Calculated properties

SiH3SiH2 on nickel-terminated δ-Ni2Si(100) (axes b < a < c) with a pre-existing CO coverage of 5.7 per nm², surface cell area 1.05 nm² by rev-vdW-DF2 (remark: the layer rearranges into a higher form than its reference, and a lower one may exist) => q_ads (Bader) 0.49 e, change in work function due to adsorption -0.12 eV, upper end of the adsorbate's harmonic vibrational spectrum 2162 cm-1
MeOH adsorbed on β-Si3N4(10-10) with 4.5 NH2 and 4.5 NH per nm², undissociated, 0.76 molecules/nm² by r²SCAN+rVV10 => adsorbate net charge from Bader analysis -0.05 e, adsorption-induced change in vacuum level, ΔE_vac 0.15 eV
GaMe3 adsorbed on fluorinated MgO(111), with 13.1 bridging F per nm², undissociated, 1.09 molecules/nm² by r²SCAN+rVV10 => adsorbate net charge from Bader analysis 0.02 e, adsorption-induced change in vacuum level, ΔE_vac 0.13 eV
SiH2Cl2 adsorbed on Si-terminated tetragonal WSi2(112) precovered with 14.5 Si per nm², 1.24 nm² cell by rev-vdW-DF2 (remark: the surface itself rearranges; the layer rearranges into a lower form than its reference; an adsorbed state may be short-lived; the search may have missed a lower arrangement of the layer) => q_ads (Bader) -0.05 e, change in work function due to adsorption 0.14 eV, upper end of the adsorbate's harmonic vibrational spectrum 2206 cm-1
Al(CH3CH(CH2)CH3)(acac) adsorbed on Al-terminated Ni2Al3(10-11), acac: acetylacetonate by rev-vdW-DF2 => q_ads (Bader) -2.40 e, change in work function due to adsorption of one adsorbate per 1.93 nm² -0.10 eV, upper end of the adsorbate's harmonic vibrational spectrum 3025 cm-1
CF4 adsorbed on fluorinated anatase TiO2(101), with 5.2 terminal F and 5.2 bridging F per nm², coverage 0.86 per nm², intact by r²SCAN+rVV10 => adsorbate net charge from Bader analysis 0.00 e, adsorption-induced change in vacuum level, ΔE_vac -0.05 eV
adsorbed CH2CHCHCH on Rh(100) by rev-vdW-DF2 => q_ads (Bader) -0.29 e, change in work function due to adsorption of one adsorbate per 1.16 nm² -0.54 eV, upper end of the adsorbate's harmonic vibrational spectrum 3029 cm-1
SiH2CH3 adsorbed on the Si-terminated (110) face of Mo3Si after preadsorption of 7.4 CH3 species per nm², surface cell area 1.35 nm² by rev-vdW-DF2 (remark: the layer has a lower arrangement that the search missed) => q_ads (Bader) -0.29 e, change in work function due to adsorption -0.18 eV, upper end of the adsorbate's harmonic vibrational spectrum 3044 cm-1
adsorbed SiH2Cl on Si-terminated TaSi2(10-12) carrying 15.7 pre-adsorbed F per nm², surface cell area 1.53 nm² by rev-vdW-DF2 (remark: the surface itself rearranges; the layer rearranges into a lower form than its reference; the layer has a lower arrangement that the search missed; the search may have missed a lower arrangement of the layer; may include a further rebuilding of the surface) => q_ads (Bader) 0.14 e, change in work function due to adsorption 0.01 eV, upper end of the adsorbate's harmonic vibrational spectrum 2197 cm-1
Mo((CH3)3CN)2(N(CH3)2)2 adsorbed on Mo(110) precovered with 5.7 CH3 per nm², surface cell area 1.75 nm² by rev-vdW-DF2 => q_ads (Bader) -0.04 e, change in work function due to adsorption -0.15 eV, upper end of the adsorbate's harmonic vibrational spectrum 3039 cm-1
NiCl adsorbed on the I-precovered (5.2 nm⁻²), Ni/Si-terminated NiSi(111) surface, surface cell area 1.16 nm² by rev-vdW-DF2 (remark: the layer rearranges into a higher form than its reference, and a lower one may exist) => q_ads (Bader) -0.73 e, change in work function due to adsorption -0.07 eV, upper end of the adsorbate's harmonic vibrational spectrum 281 cm-1
adsorbed Al(CH3)2Cl on Al-terminated RuAl(100) carrying 22.3 pre-adsorbed Ru per nm², surface cell area 1.07 nm² by rev-vdW-DF2 (remark: the surface itself rearranges; the layer rearranges into a lower form than its reference; it may split as it lands; the layer has a lower arrangement that the search missed; the layer is metastable) => q_ads (Bader) 0.29 e, change in work function due to adsorption -0.42 eV, upper end of the adsorbate's harmonic vibrational spectrum 3016 cm-1
Al(Me-amd)(C2H5) adsorbed on Al/Cu-terminated η2-CuAl(001) (axes b < c < a), Me-amd: N,N'-dimethylacetamidinate by rev-vdW-DF2 => q_ads (Bader) -0.99 e, change in work function due to adsorption of one adsorbate per 1.23 nm² -0.49 eV, upper end of the adsorbate's harmonic vibrational spectrum 3008 cm-1
OH adsorbed on Si-terminated MnP-type RhSi(011) (axes b < a < c) precovered with 12.6 Si per nm², 1.58 nm² cell by rev-vdW-DF2 (remark: the surface itself rearranges; the layer rearranges into a higher form than its reference, and a lower one may exist; the search may have missed a lower arrangement of the layer) => q_ads (Bader) -0.84 e, change in work function due to adsorption 0.01 eV, upper end of the adsorbate's harmonic vibrational spectrum 3538 cm-1
CH3O adsorbed on Ru(0001) already carrying 5.9 CO adsorbates per square nanometre, surface cell area 1.02 nm² by rev-vdW-DF2 => q_ads (Bader) -0.40 e, change in work function due to adsorption -0.32 eV, upper end of the adsorbate's harmonic vibrational spectrum 3059 cm-1
AlH(CH3) adsorbate on a NiAl(110) slab with Al/Ni termination and 2.4 preadsorbed C5H5 per nm², surface cell area 1.64 nm² by rev-vdW-DF2 (remark: the search may have missed a lower arrangement of the layer) => q_ads (Bader) 0.49 e, change in work function due to adsorption 0.02 eV, upper end of the adsorbate's harmonic vibrational spectrum 3004 cm-1
CH4 adsorbed on the Al-terminated (110) face of Al3Ta after preadsorption of 8.6 CH3 species per nm², surface cell area 1.4 nm² by rev-vdW-DF2 (remark: the layer has a lower arrangement that the search missed) => q_ads (Bader) -0.01 e, change in work function due to adsorption -0.02 eV, upper end of the adsorbate's harmonic vibrational spectrum 3060 cm-1
F2/GaN(0001) with NH2 and NH3 on the top-layer Ga atoms in a 3:1 ratio, undissociated, 0.95 molecules/nm² by r²SCAN+rVV10 (remark: the slab has an unscreened polarization field; at best metastable, as a reacted form is lower in r2SCAN+rVV10) => adsorbate net charge from Bader analysis -0.08 e, adsorption-induced change in vacuum level, ΔE_vac 0.25 eV
acetylacetone (enol) adsorbed on Si(111), with one F on each top Si atom, undissociated, 0.87 molecules/nm² by r²SCAN+rVV10 (remark: an idealized termination) => adsorbate net charge from Bader analysis 0.03 e, adsorption-induced change in vacuum level, ΔE_vac -0.82 eV
Sc(acac)3 adsorbed on Al/Sc-terminated Al3Sc(111) precovered with 6.9 H per nm², 2.03 nm² cell, acac: acetylacetonate by rev-vdW-DF2 (remark: the search may have missed a lower arrangement of the layer) => q_ads (Bader) -3.12 e, change in work function due to adsorption -1.03 eV, upper end of the adsorbate's harmonic vibrational spectrum 3117 cm-1
SiCl2F2 on Ru/Si-terminated RuSi(110) (CsCl type) with 12.3 F/nm² precoverage, surface cell area 0.97 nm² by rev-vdW-DF2 (remark: the surface itself rearranges; the layer rearranges into a lower form than its reference; the layer has a lower arrangement that the search missed; may include a further rebuilding of the surface) => q_ads (Bader) 0.01 e, change in work function due to adsorption -0.23 eV, upper end of the adsorbate's harmonic vibrational spectrum 928 cm-1
CHCCC adsorbed on the (010) surface of ScSi with mixed Sc/Si termination (lattice parameters c < a < b) by rev-vdW-DF2 => q_ads (Bader) -2.37 e, change in work function due to adsorption of one adsorbate per 1.16 nm² 0.70 eV, upper end of the adsorbate's harmonic vibrational spectrum 3103 cm-1
SiH3 adsorbed on silicon-terminated CoSi2(111) with a precoverage of 2.7 cyclopentadienyl per nm², surface cell area 1.49 nm² by rev-vdW-DF2 (remark: the search may have missed a lower arrangement of the layer) => q_ads (Bader) -0.05 e, change in work function due to adsorption 0.34 eV, upper end of the adsorbate's harmonic vibrational spectrum 2080 cm-1
atomic H adsorbed on Al-terminated θ-CuAl2(001) precovered with 10.9 H per nm², 1.83 nm² cell by rev-vdW-DF2 => q_ads (Bader) -0.66 e, change in work function due to adsorption 0.10 eV, upper end of the adsorbate's harmonic vibrational spectrum 1788 cm-1